Relaxed structures from a DFT study of interstitial H at the perfect screw dislocation in SiC (F-43m)

They can include metastable forms and reference structures, such as a clean host or a free molecule. Learned potentials proposed many of the starting structures, and made any amorphous part.

The defect in the dipole's cell (C288HSi288, net moment 0.5 μB), relaxed in r2SCAN:
577
Lattice="16.3671 -15.1168 1.5399 15.8743 15.1168 -1.5401 0 0 12.3218" pbc="T T T"
Si 23.152 7.871 -0.749
C 10.64 7.19 -0.566
C 21.36 7.273 -0.592
Si 10.642 5.305 -0.517
Si 12.422 7.831 -0.463
Si 19.55 10.425 -0.461
C 14.233 4.709 -0.382
C 19.578 4.763 -0.442
Si 16.007 5.359 -0.379
C 15.999 7.245 -0.411
Si 17.777 7.893 -0.441
C 12.419 9.716 -0.434
C 17.769 9.78 -0.399
Si 14.193 10.365 -0.365
Si 14.26 2.823 -0.272
C 14.173 12.251 -0.254
Si 15.936 12.91 -0.223
Si 31.342 0.306 0.019
C 15.879 14.795 -0.028
C 10.923 -0.392 0.051
Si 4.423 0.368 0.069
C 19.777 -2.806 0.316
Si 10.879 -2.28 0.299
C 4.373 2.248 0.3
Si 27.691 2.783 0.32
Si 21.551 -2.167 0.378
C 25.899 2.118 0.403
C 9.129 -2.99 0.525
Si 6.147 2.867 0.506
Si 9.095 -4.817 0.602
C 6.142 4.754 0.585
C 23.4 -5.344 0.672
Si 24.064 5.345 0.69
C 24.064 7.229 0.736
C 7.284 -5.363 0.841
Si 7.937 5.339 0.818
C 7.942 7.229 0.774
Si 25.185 -4.744 0.912
C 22.262 4.77 0.914
Si 9.736 7.828 0.929
C 25.16 -2.808 0.99
Si 22.238 2.912 0.991
Si 20.461 7.907 0.984
C 20.46 9.797 1.033
Si 5.422 -2.137 1.145
C 8.27 -0.462 1.123
C 9.804 2.145 1.076
C 11.551 4.685 1.067
Si 13.329 5.327 1.133
Si 18.68 5.387 1.108
C 13.321 7.214 1.094
C 18.678 7.272 1.082
Si 15.099 7.862 1.129
Si 11.518 10.344 1.091
C 3.65 -2.8 1.202
Si 26.955 -2.251 1.213
H 23.602 0.084 1.228
C 20.483 2.257 1.21
Si 11.574 2.796 1.178
C 16.906 4.738 1.171
C 15.09 9.748 1.166
Si 16.865 10.398 1.167
C 15.162 2.195 1.305
Si 16.925 2.852 1.28
C 16.837 12.284 1.282
C 26.839 -0.373 1.456
C 18.766 -0.291 1.539
Si 1.752 0.338 1.55
Si 9.948 0.266 1.464
Si 15.224 0.308 1.513
Si 28.655 0.281 1.544
Si 20.49 0.381 1.454
C 13.474 -0.351 1.559
C 5.318 -0.257 1.578
C 15.409 -12.923 1.748
Si 17.177 -12.267 1.773
C 17.088 -2.832 1.772
Si 13.52 -2.236 1.75
Si 18.852 -2.177 1.79
C 28.598 2.162 1.808
Si 3.475 2.874 1.843
C 17.154 -10.38 1.88
Si 13.577 -9.793 1.916
Si 18.931 -9.735 1.943
Si 15.347 -7.257 1.921
C 15.338 -5.37 1.885
Si 17.113 -4.72 1.886
C 11.756 -2.889 1.854
C 11.791 -10.442 1.979
C 13.567 -7.906 1.955
C 18.926 -7.847 1.97
C 20.707 -5.318 2.021
Si 11.765 -4.773 1.959
Si 8.182 -2.25 2.011
Si 9.985 -7.286 2.12
Si 20.709 -7.21 2.068
C 9.986 -5.408 2.122
C 22.504 -2.789 2.062
Si 6.998 0.444 2.108
C 7.053 2.308 2.099
Si 24.988 2.803 2.089
Si 22.497 -4.701 2.152
C 24.977 4.689 2.159
Si 23.155 7.879 2.33
Si 6.377 -4.696 2.444
C 8.857 4.698 2.431
C 26.105 -5.405 2.468
C 6.386 -2.795 2.54
C 23.166 2.287 2.48
Si 8.859 2.804 2.496
Si 21.358 5.393 2.496
C 10.636 7.207 2.515
C 21.363 7.273 2.489
Si 24.3 -2.263 2.593
C 19.579 4.763 2.64
Si 10.644 5.316 2.563
Si 12.42 7.837 2.616
Si 17.775 7.89 2.639
C 12.412 9.724 2.645
Si 19.548 10.42 2.619
C 27.874 -2.887 2.736
Si 23.074 0.481 2.748
C 14.229 4.704 2.698
Si 16.005 5.356 2.702
C 15.997 7.242 2.669
C 17.768 9.776 2.68
Si 14.189 10.369 2.715
Si 2.729 -2.177 2.807
Si 29.641 -2.236 2.841
C 12.479 2.16 2.782
C 17.825 2.227 2.84
Si 14.252 2.816 2.809
Si 19.583 2.884 2.751
C 14.164 12.257 2.826
Si 15.931 12.912 2.859
C 21.428 -0.26 3.042
C 29.592 -0.35 3.032
Si 12.534 0.279 3.048
Si 17.871 0.342 3.044
C 10.732 -0.376 3.135
C 2.63 -0.293 3.057
C 16.129 -0.321 3.079
Si 26.077 0.273 3.138
Si 31.347 0.308 3.079
Si 4.365 0.359 3.142
C 15.867 14.798 3.056
C 18.075 -12.892 3.291
Si 14.502 -12.3 3.321
C 14.422 -2.866 3.306
Si 16.183 -2.207 3.276
C 14.477 -10.412 3.432
Si 16.255 -9.762 3.429
Si 14.44 -4.751 3.417
C 19.771 -2.801 3.398
Si 10.836 -2.252 3.378
C 4.371 2.25 3.381
Si 27.701 2.799 3.413
C 19.828 -10.358 3.491
C 16.246 -7.874 3.463
Si 12.67 -7.284 3.514
Si 18.025 -7.228 3.494
C 12.667 -5.401 3.485
C 18.017 -5.338 3.453
Si 19.796 -4.696 3.517
Si 21.541 -2.158 3.471
C 24.402 -0.461 3.535
C 25.925 2.146 3.513
Si 10.894 -9.807 3.567
Si 21.608 -9.728 3.631
C 10.889 -7.927 3.615
C 21.608 -7.846 3.641
C 9.047 -2.82 3.601
Si 6.136 2.922 3.597
Si 9.065 -4.743 3.679
C 6.138 4.783 3.673
Si 23.4 -7.25 3.8
C 23.406 -5.363 3.753
Si 24.061 5.342 3.772
C 24.063 7.228 3.813
C 7.28 -5.347 3.922
Si 7.941 5.344 3.9
C 7.943 7.232 3.857
Si 25.217 -4.823 3.991
C 22.264 4.757 4.001
Si 9.737 7.827 4.028
C 25.249 -2.991 4.072
Si 22.249 2.885 4.097
C 11.544 4.675 4.147
Si 20.457 7.905 4.065
C 20.453 9.789 4.115
Si 5.423 -2.159 4.223
C 9.784 2.117 4.178
Si 13.326 5.323 4.212
Si 18.678 5.386 4.189
C 13.319 7.212 4.172
C 18.676 7.27 4.162
Si 15.098 7.861 4.208
C 15.09 9.748 4.244
Si 11.518 10.338 4.184
Si 16.866 10.399 4.246
C 3.649 -2.811 4.28
Si 27.003 -2.282 4.295
C 20.485 2.251 4.294
Si 11.564 2.781 4.266
C 16.905 4.738 4.251
C 15.161 2.194 4.383
Si 16.923 2.852 4.359
C 16.84 12.287 4.359
C 27.047 -0.392 4.545
Si 20.517 0.373 4.549
C 13.472 -0.354 4.607
C 5.259 -0.292 4.635
C 18.773 -0.288 4.617
Si 1.75 0.339 4.64
Si 15.22 0.307 4.574
Si 28.743 0.279 4.628
Si 6.979 0.416 4.624
Si 9.902 0.24 4.722
C 15.409 -12.923 4.825
Si 13.515 -2.239 4.818
Si 17.177 -12.268 4.851
C 11.752 -2.895 4.911
C 17.087 -2.832 4.855
Si 18.85 -2.173 4.873
C 28.62 2.163 4.888
Si 3.474 2.874 4.926
C 17.154 -10.382 4.96
Si 13.579 -9.788 4.999
Si 18.93 -9.737 5.023
C 13.569 -7.902 5.038
C 18.924 -7.851 5.05
Si 15.348 -7.255 5.003
C 15.338 -5.369 4.968
Si 11.763 -4.777 5.028
Si 17.112 -4.719 4.968
C 11.798 -10.432 5.065
Si 20.706 -7.218 5.147
C 20.7 -5.331 5.099
C 22.489 -2.827 5.12
Si 9.983 -7.288 5.183
C 9.982 -5.409 5.171
Si 22.487 -4.718 5.225
C 24.398 -0.484 5.184
C 7.042 2.239 5.157
Si 24.963 2.804 5.178
C 24.969 4.694 5.243
Si 8.175 -2.301 5.268
Si 23.152 7.872 5.412
Si 6.367 -4.71 5.532
Si 24.299 -2.316 5.5
C 8.849 4.69 5.51
C 26.105 -5.409 5.581
C 6.367 -2.822 5.642
C 8.264 -0.472 5.609
C 23.162 2.233 5.584
Si 8.839 2.796 5.575
Si 10.642 5.304 5.644
Si 21.354 5.399 5.572
C 10.64 7.188 5.595
C 21.359 7.275 5.567
C 19.578 4.762 5.72
C 15.998 7.245 5.749
Si 12.422 7.83 5.698
Si 17.777 7.893 5.719
C 12.419 9.715 5.727
Si 19.55 10.426 5.7
C 27.874 -2.895 5.841
Si 19.583 2.881 5.83
C 14.233 4.709 5.778
Si 16.007 5.359 5.782
C 17.769 9.78 5.761
Si 14.194 10.365 5.795
Si 2.734 -2.171 5.886
Si 29.639 -2.24 5.934
C 12.497 2.164 5.863
C 17.822 2.226 5.92
Si 14.26 2.822 5.889
C 14.174 12.251 5.907
Si 15.937 12.91 5.938
Si 26.036 0.242 6.039
C 29.596 -0.354 6.145
C 2.66 -0.286 6.141
C 21.378 -0.293 6.124
Si 12.617 0.279 6.125
Si 17.862 0.341 6.118
Si 23.099 0.413 6.147
C 15.881 14.796 6.133
C 10.923 -0.393 6.211
C 16.111 -0.32 6.158
Si 31.346 0.307 6.178
Si 4.422 0.368 6.23
C 18.073 -12.891 6.373
Si 14.511 -12.295 6.403
C 14.411 -2.861 6.386
Si 16.175 -2.206 6.356
C 14.482 -10.41 6.513
Si 16.257 -9.76 6.509
C 16.247 -7.875 6.543
C 18.016 -5.342 6.533
Si 14.435 -4.748 6.498
C 19.77 -2.812 6.477
Si 10.879 -2.281 6.459
Si 21.541 -2.164 6.538
C 4.373 2.248 6.46
Si 27.691 2.784 6.483
C 19.828 -10.357 6.572
Si 10.888 -9.801 6.648
Si 12.666 -7.279 6.595
Si 18.025 -7.229 6.574
C 12.659 -5.394 6.566
Si 19.795 -4.701 6.596
C 25.906 2.117 6.572
Si 21.607 -9.721 6.721
C 10.881 -7.912 6.697
C 21.608 -7.839 6.725
C 9.129 -2.99 6.686
Si 6.147 2.867 6.667
C 6.142 4.754 6.747
C 23.402 -5.348 6.834
Si 9.096 -4.817 6.763
Si 23.403 -7.242 6.883
Si 24.063 5.35 6.853
C 7.942 7.228 6.935
C 24.064 7.234 6.898
C 7.284 -5.363 7.001
Si 7.937 5.338 6.979
Si 25.19 -4.753 7.075
C 22.259 4.783 7.076
Si 9.737 7.825 7.092
Si 20.461 7.909 7.145
C 25.173 -2.831 7.154
C 9.804 2.144 7.237
Si 22.252 2.925 7.152
C 11.55 4.685 7.228
C 18.678 7.273 7.242
C 20.46 9.798 7.194
Si 5.422 -2.137 7.306
C 8.27 -0.462 7.284
Si 11.574 2.796 7.34
C 16.906 4.739 7.332
Si 13.329 5.327 7.294
Si 18.679 5.387 7.269
C 13.321 7.214 7.255
Si 15.098 7.862 7.29
C 15.09 9.748 7.327
Si 11.519 10.34 7.253
Si 16.864 10.398 7.328
C 3.649 -2.8 7.362
Si 26.962 -2.256 7.374
C 20.489 2.253 7.371
Si 16.924 2.852 7.441
C 16.837 12.284 7.443
C 15.161 2.195 7.466
C 26.865 -0.377 7.615
Si 9.948 0.266 7.625
Si 20.482 0.363 7.614
C 13.473 -0.351 7.72
C 5.317 -0.256 7.738
C 18.752 -0.293 7.7
Si 1.753 0.339 7.711
Si 15.223 0.308 7.674
Si 28.666 0.28 7.703
C 15.411 -12.923 7.909
Si 17.178 -12.267 7.933
C 17.084 -2.834 7.932
Si 13.52 -2.236 7.912
Si 18.847 -2.178 7.949
C 17.155 -10.38 8.041
C 15.336 -5.371 8.046
Si 17.111 -4.721 8.046
C 11.756 -2.889 8.015
C 28.603 2.162 7.968
Si 3.475 2.874 8.003
C 11.793 -10.441 8.141
Si 13.577 -9.793 8.077
Si 18.931 -9.735 8.104
C 13.567 -7.906 8.116
C 18.926 -7.847 8.131
Si 15.346 -7.257 8.082
Si 11.766 -4.772 8.12
Si 20.708 -7.21 8.228
C 20.706 -5.32 8.181
C 22.507 -2.796 8.215
Si 8.182 -2.25 8.172
Si 9.985 -7.284 8.282
C 9.986 -5.407 8.283
Si 22.497 -4.7 8.311
Si 6.998 0.444 8.269
C 7.053 2.308 8.26
Si 24.982 2.811 8.251
C 24.98 4.698 8.32
Si 23.155 7.882 8.492
C 26.107 -5.412 8.631
Si 6.378 -4.695 8.604
Si 23.121 0.445 8.624
C 23.174 2.31 8.647
C 8.857 4.697 8.592
C 6.386 -2.794 8.7
Si 24.306 -2.261 8.731
Si 8.859 2.804 8.657
Si 10.645 5.315 8.725
Si 21.357 5.4 8.656
C 10.636 7.206 8.677
C 21.362 7.279 8.651
C 19.579 4.765 8.8
C 15.997 7.242 8.83
Si 12.42 7.836 8.778
Si 17.776 7.891 8.8
C 12.412 9.723 8.808
C 17.768 9.776 8.842
Si 19.548 10.42 8.78
C 27.878 -2.891 8.898
C 12.479 2.161 8.943
Si 19.585 2.884 8.905
C 14.229 4.704 8.859
Si 16.005 5.356 8.863
Si 14.189 10.369 8.877
Si 2.729 -2.177 8.968
Si 29.643 -2.237 9.002
C 17.826 2.228 9
Si 14.252 2.816 8.97
C 14.164 12.256 8.989
Si 15.931 12.911 9.021
C 29.596 -0.351 9.194
C 2.63 -0.293 9.219
C 16.127 -0.321 9.242
C 21.445 -0.254 9.185
Si 12.534 0.279 9.209
Si 17.868 0.342 9.203
Si 31.349 0.308 9.241
C 15.866 14.797 9.219
C 10.732 -0.376 9.297
Si 26.086 0.268 9.273
Si 4.365 0.359 9.303
Si 16.183 -2.207 9.437
C 18.076 -12.891 9.452
Si 14.504 -12.299 9.482
C 14.422 -2.865 9.468
Si 10.836 -2.251 9.54
C 4.371 2.25 9.542
C 14.478 -10.412 9.593
Si 16.255 -9.761 9.59
C 16.246 -7.874 9.623
C 12.668 -5.4 9.646
C 18.017 -5.338 9.613
Si 14.44 -4.75 9.578
C 19.771 -2.801 9.554
Si 21.541 -2.143 9.61
C 24.41 -0.468 9.588
Si 27.704 2.799 9.571
C 19.828 -10.358 9.652
Si 10.895 -9.803 9.727
Si 12.671 -7.282 9.674
Si 18.025 -7.227 9.654
Si 19.797 -4.695 9.675
C 25.929 2.146 9.669
Si 21.608 -9.728 9.792
C 10.891 -7.924 9.777
C 21.607 -7.846 9.802
Si 9.066 -4.741 9.84
C 9.047 -2.819 9.762
Si 6.136 2.922 9.758
C 6.138 4.783 9.834
C 23.405 -5.364 9.913
Si 24.06 5.347 9.928
Si 23.4 -7.25 9.96
C 7.943 7.233 10.018
C 24.063 7.231 9.974
C 7.28 -5.345 10.083
Si 25.217 -4.824 10.15
Si 7.941 5.345 10.061
C 25.249 -2.993 10.224
Si 22.255 2.891 10.218
C 22.262 4.764 10.161
Si 9.736 7.829 10.19
Si 20.457 7.906 10.227
C 9.784 2.117 10.339
C 11.545 4.675 10.309
Si 18.678 5.386 10.348
C 13.319 7.212 10.334
C 18.676 7.27 10.323
C 20.453 9.79 10.277
Si 11.517 10.339 10.346
C 3.649 -2.811 10.441
Si 5.423 -2.158 10.384
C 20.489 2.258 10.449
Si 11.564 2.781 10.427
C 16.905 4.738 10.412
Si 13.326 5.323 10.374
Si 15.098 7.861 10.37
C 15.09 9.748 10.406
Si 16.866 10.399 10.407
Si 27.001 -2.285 10.452
C 15.161 2.195 10.544
Si 16.924 2.852 10.519
C 16.84 12.286 10.521
C 27.045 -0.394 10.697
Si 15.221 0.307 10.737
Si 20.52 0.381 10.67
C 13.473 -0.353 10.769
C 5.259 -0.291 10.796
C 18.78 -0.287 10.776
Si 1.75 0.338 10.802
Si 28.743 0.278 10.787
Si 6.98 0.417 10.785
Si 9.902 0.241 10.883
C 15.411 -12.923 10.986
Si 17.178 -12.268 11.012
C 17.09 -2.83 11.016
Si 13.516 -2.239 10.98
Si 18.855 -2.172 11.03
C 28.62 2.163 11.048
C 17.155 -10.381 11.121
C 15.339 -5.368 11.129
Si 17.114 -4.718 11.128
C 11.752 -2.895 11.073
Si 3.474 2.874 11.087
C 11.8 -10.431 11.225
Si 13.58 -9.788 11.159
Si 18.931 -9.736 11.184
C 13.57 -7.902 11.199
C 18.924 -7.85 11.211
Si 15.349 -7.254 11.164
Si 11.764 -4.776 11.189
C 24.389 -0.478 11.237
Si 9.984 -7.286 11.343
Si 20.706 -7.217 11.307
C 9.983 -5.408 11.332
C 20.7 -5.329 11.259
C 22.487 -2.823 11.275
C 7.042 2.24 11.318
Si 24.977 2.809 11.318
Si 22.486 -4.715 11.382
Si 8.175 -2.301 11.429
C 24.97 4.695 11.399
Si 24.292 -2.309 11.635
C 26.103 -5.406 11.742
Si 6.367 -4.709 11.693
C 23.162 2.252 11.727
Si 8.839 2.796 11.736
C 8.849 4.691 11.671
Si 21.356 5.397 11.731
C 6.367 -2.822 11.803
C 8.264 -0.471 11.77
C 27.87 -2.894 12.002
Si 2.734 -2.171 12.047
Si 23.048 0.446 12.022
C 12.497 2.164 12.024
Si 19.582 2.884 11.984
Si 29.636 -2.24 12.096
C 17.824 2.227 12.08
Si 26.035 0.249 12.177
C 29.589 -0.354 12.308
C 2.66 -0.287 12.303
C 16.117 -0.319 12.32
C 21.397 -0.277 12.292
Si 12.617 0.279 12.287
Si 17.869 0.342 12.277
C 18.073 -12.891 12.534
C 14.413 -2.861 12.548
Si 16.178 -2.205 12.517
Si 14.511 -12.295 12.564
C 14.482 -10.409 12.674
C 19.828 -10.356 12.733
Si 16.258 -9.76 12.67
C 16.248 -7.873 12.704
Si 18.026 -7.227 12.734
C 12.66 -5.394 12.727
C 18.019 -5.339 12.695
Si 14.436 -4.747 12.659
Si 10.89 -9.8 12.807
Si 12.667 -7.279 12.755
Si 19.798 -4.699 12.757
Si 21.607 -9.72 12.882
C 10.881 -7.912 12.857
C 21.608 -7.837 12.886
Si 23.402 -7.24 13.043
